We ran PBEsol ΔSCF on HSE06 geometries on an O atom (bonded to 2 Si at 1.62 to 1.64 Å with an angle of 118°; 2.7 Å from the defect's centre; 4.8 Å into the amorphous SiO2 from the interface) at an O vacancy (charge 0; 3.1 Å into the amorphous SiO2 from the interface) in a stack of SiO2 on Si(001) (remark: atoms' shifts narrowly missed their lab check; one small model of the interface) and found that its change in the same atom's O 1s binding energy on introducing the defect is -0.35 eV, its O 1s binding-energy shift excluding final-state screening, vs. the same atom with no defect is -0.10 eV and its O 1s ΔBE, final-state part (with defect minus without, same atom) is -0.25 eV.

When interfacial In at coincident Mo(001)/TiN(001) (1 solute per 0.79 nm², 8:9 surface unit cell match, twist angle 45°, TiN strain -0.7% and -0.7%) is calculated with r2SCAN meta-GGA (remark: this method missed its lab check; an idealized interface, with no sites tried inside the TiN), the Rice-Wang strengthening energy per solute atom (positive = strengthening, negative = embrittling), solute remaining on the Mo surface is -1.35 eV and the change in work of separation per area for cleavage that leaves the solute on molybdenum is -0.27 J/m2.

When a Cl atom (in Cl2Mo; bonded to Mo, and to Cu of the surface; one of 2 alike) of the adsorbed product of the step MoCl3* → MoCl2* + Cl* (earlier: MoCl5 dissociates at its bond to Cl, then the fragment gives Cl to the face) on bare Cu(111) (coverage 1.14 per nm²) is calculated with RPBE ΔSCF on r²SCAN+rVV10 geometries (remark: its lab check passed, but had no case like this; the product may have lower forms), the Cl 2p3/2 core-electron binding energy (CEBE) from EF on a scale anchored to one measured line is 198.37 eV.

We ran r²SCAN+rVV10 on the short-circuited W(110)/Pca2_1-Hf0.5Zr0.5O2(001)/W(110) heterostructure (8 cation planes thick, ordered alloy, bcc W strained to fit the film, abrupt single-domain model, polarization counted from cubic fluorite, with 1 O removed for each outermost cation at its top interface, polarized away from the top interface, at the interface that the polarization points toward) (remark: not checked against measurements) and found that its interfacial Hf–W contact density (Hf in the film, W in the electrode) is 15.1 per nm², its shortest Hf(film)–W(electrode) distance is 2.84 Å and its average Hf–W contact length (Hf in the film, W in the electrode) is 3.30 Å.

We ran rev-vdW-DF2 on the activated complex for hydrogen diffusion into the silicon-terminated (011) face of IrSi (axes b < a < c, 1.3 H atoms/nm², between its most stable site on the surface and that up to 2.15 Å deep) and found that its lower of the two H vibrational frequencies perpendicular to the path (host atoms fixed) is 1312 cm-1 and its ν⊥(H) (higher of two modes perpendicular to the path, fixed host) is 1585 cm-1.

When a C atom (bonded to 3 H and Al; C-Al 1.95 Å) of intact adsorbed AlMe2Cl on amorphous InGaZnO4 with 6.9 OH per nm² (coverage 0.86 per nm²) is calculated with r²SCAN on r²SCAN+rVV10 geometries (remark: one small patch, and a learned potential made the glass; the surface is metastable, as it has a lower form; a bond of the surface opens), the Bader charge on C in the ground state is -0.66 e, the Bader atomic charge q(C) in the core-hole final state, hole charge counted is -1.36 e and the adsorbate's uptake of Bader electrons in response to core ionisation (overstates the charge transfer) is 0.10.

When the gas-phase dissociation SiH2(OEt)2 → SiH(OEt)2 + H is calculated with ωB97M-V//ωB97X-D3(BJ) (remark: not checked against measurements), the bond dissociation energy at 0 K is 4.07 eV.

When an α-In2Se3-type monolayer of In2Se3 (at +2% biaxial strain, relaxed from a polar start, fourfold metal below and sixfold above) is calculated with GGA-PBEsol (remark: not checked against measurements), the a-axis lattice constant is 4.104 Å, the geometric thickness (between the outermost planes of atomic centers) is 6.64 Å, the height of the middle anion above the metals' mean is 0.444 Å, the P_2D (out of plane, positive upward) is -10.61 pC/m, the electrostatic potential jump across the slab, top minus bottom vacuum is -1.198 V and the mean in-plane 2D stress (positive if tensile) is 1.76 N/m.

We ran LAK on r²SCAN geometries on an O atom (bonded to 1 In, 1 Ga and 1 Zn at 1.82 to 2.08 Å) in amorphous oxide with a metal composition of In:Ga:Zn = 2:3:1 (sample 1, generated by quenching, no defect introduced) (remark: such values missed their lab check; a learned potential made the glass) and found that its C_Q(¹⁷O) is 4.53 MHz.

When the reaction Si-C + NH3 → Si-NH2 + H-C of one molecule with one Si-C bond in Si40C44H60 model of a-SiC:H at 42 at% H (lowest value found among bonds of this type) is calculated with r²SCAN on r²SCAN+rVV10 geometries (remark: the same calculation in r2SCAN+rVV10 missed its lab check on reaction energies; the glass is a bond-switching model), the ΔEr with respect to the isolated gas molecule and the empty glass host (exothermic if < 0) is -0.91 eV.

We ran r2SCAN meta-GGA on a B interstitial in monoclinic hafnium dioxide (P2_1/c, #14) (net charge +1 e) (remark: such values missed their lab check, which had only other elements; the frozen core may make Hf's shifts 10 to 20% too large) and found that its Hf 4f EB(defective) − EB(pristine) in the initial-state picture for an atom 2.4 Å from the defect centre is -0.30 eV, its Hf 4f EB(defective) − EB(pristine) in the initial-state picture for an atom 2.6 Å from the defect centre is 0.46 eV, its Hf 4f EB(defective) − EB(pristine) in the initial-state picture for an atom 2.7 Å from the defect centre is 0.43 eV, its Hf 4f EB(defective) − EB(pristine) in the initial-state picture for an atom 2.9 Å from the defect centre is 0.38 eV, its Hf 4f binding energy shift from the defect-free crystal in the initial-state approximation, for one atom 3.1 Å from the defect centre (lower value of 2 site types at this distance) is 0.19 eV and its Hf 4f BE(defective) − BE(pristine), initial state only, single atom, higher-valued of 2 kinds of site at 3.1 Å from the defect centre is 0.48 eV.

We ran r²SCAN+rVV10 on the reaction SnH2* → Sn* + H2(g) (elimination from an adsorbed fragment; the group's H leaves with one of its own H atoms) bridging neighbouring atoms of two dimers in one row (Si and Si) on (2×1)-reconstructed Si(001) slab with the remaining surface sites capped by H atoms (2.36 nm² surface cell) and found that its zero-point correction to the activation barrier is -0.09 eV and its zero-point correction to the reaction energy (to the separated products) is -0.08 eV.

We ran RPBE//rev-vdW-DF2 on MoOI adsorbed on the Si-terminated (10-11) surface of hexagonal MoSi2 (remark: the same calculation in rev-vdW-DF2 missed its lab check on binding energies) and found that its harmonic Gibbs free energy of adsorption at 10 Pa and 200 °C is -2.55 eV, its harmonic Gibbs free energy of adsorption at 10 Pa and 300 °C is -2.24 eV and its harmonic Gibbs free energy of adsorption at 10 Pa and 400 °C is -1.94 eV.

We ran ωB97M-V/SMD//B3LYP-D4 with no outer waters on [CrF2(H2O)3] in water (square pyramidal, quintet) and found that its partial charge on Cr from IAO population analysis is 1.26 e, its mean IAO charge of the coordinated fluorine atoms is -0.78 e, its mean IAO charge of the aqua ligands is 0.10 e, its most positive H atomic charge (IAO) is 0.434 e and its integrated spin density on Cr is 3.86.

We ran HSE06 (partly with r²SCAN force constants) + T-matrix and Boltzmann transport on a substitutional O impurity at the P site in B3 aluminum monophosphide (1×10²⁰ cm⁻³ defects in the -1 charge state, O displaced from the lattice site on relaxation, without phonon–carrier scattering) (remark: the same calculation in r2SCAN missed its lab check on dopants that give free carriers) and found that its lattice thermal conductivity κL at 300 K in the mass-only approximation for defect scattering is 94.6 W/(m K).

When 1/2[1-10](111) slip in Cu-Au compound Cu3Au (Pm-3m, #221) (interplanar spacing 2.16 Å at the slip plane) is calculated with RPBE on r²SCAN geometries (remark: not checked against measurements), the γ_usf, relaxed parallel as well as perpendicular to the slip plane is 231 mJ/m².